First-principles data

According to DFT-LDA, GaKBr$_{6}$ (P1, No. 1) (uniaxial strain ε = -3% along [001]) has a theoretical minimum vertical band gap of 2.070 eV.

According to DD-RSH-CAM, C6H4BrNO (P21) has a theoretical minimum vertical band gap of 4.132 eV.

According to r2SCAN+D3(BJ), C$_{6}$H$_{9}$N$_{5}$Pd (P-1, No. 2) (at 2 GPa) has a theoretical minimum vertical band gap of 3.249 eV.

According to mBJ, Sn$_{4}$Si$_{3}$Ge (P3m1, No. 156) ((0001) in-plane biaxial strain of -1.5%) has a theoretical minimum vertical band gap of 0.757 eV.

At the r2SCANh level, Al$_{2}$SrP$_{2}$ (P6$_{3}$/mmc, No. 194) shows a theoretical minimum vertical band gap of 2.152 eV.

In the lab, ZrBaO3 (Pm-3m) shows a smallest direct gap of 5.3 eV (cubic perovskite, Γ-Γ). According to HSE06 hybrid DFT, cubic ZrBaO$_{3}$ has a theoretical minimum vertical band gap of 5.017 eV.

At the DFT (PBEsol) level, La$_{4}$GeZrO$_{10}$ (Amm2, No. 38) shows a theoretical minimum vertical band gap of 3.254 eV.

In experiments on unstrained CdS (hexagonal, P63mc), the band gap is 2.42 eV. According to HSE06 hybrid DFT, hexagonal CdS ([0001]–[11-20] shear strain: +4.5%) has a theoretical minimum vertical band gap of 2.130 eV, an E$_{strained}$ − E$_{unstrained}$ of 2.650 meV atom⁻¹ and a shear stress component of 0.728 GPa.